Simulation summary

Within r2SCAN, La$_{2}$Th$_{2}$O$_{4}$Te$_{3}$ (#139) is found to have a calculated minimum vertical gap between the valence and conduction bands of 1.09 eV. Bi2SI (R-3m) was studied in r2SCAN, where its Q$_{LSP}$ (−ε′/ε″) at 633 nm equals 0.00, its power reflection coefficient at 633 nm equals 37 %, its light transmittance τ$_{v}$ of a layer of thickness 10 nm under daylight illumination equals 39 % and its reflectivity difference ΔR between polarisations at λ = 633 nm equals 7 points. Within r2SCAN, CaGeI$_{4}$ (#11) is found to have a minimum directional electron effective mass of 0.26 m_0, a largest principal value of the conduction-band effective mass tensor of 43.57 m_0, a conduction-band density of states effective mass of 2.49 m_0, an energy separation to the next conduction band at the CBM of 0.26 eV, a minimum energy separation to the next conduction band for states near the CBM of 0.13 eV and a lowest hole effective mass in any crystal direction of 1.33 m_0. Cs2V4O11 (Pmm2) was studied in r2SCAN, where its average volume per atom equals 17.3 Å³/atom. Li4ThGe2 (R-3m) was studied in r2SCAN+rVV10, where its formation enthalpy equals -0.54 eV per atom. Within r2SCAN, Ba$_{2}$PtBi (#225) is found to have a formation enthalpy of -0.74 eV per atom. Within r2SCAN, IrI2Cl (P-1) is found to have a clamped-ion dielectric permittivity ε(∞) of 6.32. AgGaSnSe4 (I-4) was studied in r2SCAN, of the electrons alone, at long wavelengths, where its birefringence equals 0.017 and its index of refraction equals 2.769.